Formula, Symmetry, System, Method, Remark, Result
α-aluminum(III) oxide, "R-3c, No. 167", "Si substitutional on Al (SiAl), net spin moment: 0 μB for charge +1, 1 μB for charge 0", r²SCAN, one charge is never the lowest (negative U); such values missed their lab check, "relaxation energy (charge +1, from the geometry of charge 0) 2.81 eV; Huang Rhys factor (charge +1, from the geometry of charge 0) 43; effective phonon energy (charge +1, along the +1/0 configuration coordinate) 62 meV; effective phonon energy (charge 0, along the +1/0 configuration coordinate) 45 meV; emission width at 0 K (hole capture at charge 0) 0.83 eV"
a-InGaZnO (In:Ga:Zn = 5:1:3), -, "O atom (bonded to 1 In, 1 Ga and 2 Zn at 1.88 to 2.25 Å), defect-free, melt-quenched sample 6", HSE06 on r2SCAN geometries, such values missed their lab check; a learned potential made the glass, quadrupole coupling C_Q of ¹⁷O -2.79 MHz